Task: estimate the r2SCAN+U result for CoCuAg2O4 in P2/m.
Answer: electron density of states mass 0.80 m_e, effective density of conduction states at 300 K 1.8e+19 per cm³, distance to the next conduction band of its spin 0.97 eV, hole mass 1.2 m_e, hole density of states mass 2.1 m_e and effective density of valence states at 300 K 7.7e+19 per cm³